| Compound | Space group | Case | Method | Remark | Net spin on all the B atoms [electrons] | Net spin on all the N atoms [electrons] |
|---|---|---|---|---|---|---|
| h-BN | P63/mmc | B on N's site next to N on B's site, at the measured lattice, charge -1, spin 1/2, about C1 symmetry | r2SCAN on HSE06 geometries | this charge is never the stable one | 0.90 | 0.10 |